| crystal | space group | method | remark | magnetic moment [μB/atom] |
|---|---|---|---|---|
| Cu3Sc5In2S10 | P3m1, No. 156 | r2SCAN+rVV10 | - | 0.0 |
| Ta2O5 | P42/mmc, No. 131 | DFT (r2SCAN) | - | 0.0 |
| Cs3Ag14Cd10 | P-3, No. 147 | r2SCAN+rVV10 | - | 0.0 |
| NaMg6Hf6VB28 | P6/m, No. 175 | DFT (r2SCAN) | - | 0.0 |
| Ni3Sb5 | Cmc21, No. 36 | DFT (r2SCAN) | - | 0.0 |
| Al2Si2Se7 | C2 | DFT (r2SCAN) | - | 0.0 |
| Al16Hf7SiO40 | Pmm2, No. 25 | r2SCAN0 | - | 0.0 |
| LiGaWTeO8 | P2 | DFT (r2SCAN) | - | 0.0 |
| TlCoRhO4 | P21/m, No. 11 | DFT (r2SCAN) | the magnetic order is undecided | 0.0 |
| Mg2Ni9O13 | Cm, No. 8 | DFT (r2SCAN) | the magnetic order is undecided | 0.0 |
| LaTaO4 | Cmc21 | DFT (r2SCAN) | - | 0.0 |
| Bi2O3 | Fd-3m, No. 227 | DFT (r2SCAN) | - | 0.0 |
| Ru2IrPt2Au2 | I4/mmm | DFT (r2SCAN) | - | 0.0 |
| Ti3Zn2N2 | P-3m1, No. 164 | DFT (r2SCAN) | the magnetic order is undecided | 0.0 |
| La2Tm3Ru2 | C2/c, No. 15 | DFT (r2SCAN) | 4f moments left out | 0.0 |
| La3GeN | Pm-3m, No. 221 | DFT (r2SCAN) | - | 0.0 |